Computed values

- 2×1 reconstructed (100) face of silicon with one OH and one hydrogen per dimer in a same-side arrangement along the row, after 2.5 OH groups per square nanometer are swapped for chlorine, recoil ejection of Cl from the surface, kick along the outward normal to the Cl atom, which has 1 Cl-Si bond to the surface and lies 0.16 Å below the highest atom, 1.18 nm² cell at 0 K: r²SCAN pre-recoil Cl–Si bond distance between the kicked species and the surface 2.07 Å, Bader effective charge of the struck chlorine atom before momentum transfer -0.75 e